[r²SCAN] CuNiSb2 (space group No. 164), -1% (11-20) biaxial strain: strain component in the direction normal to (11-20) = 0.892 %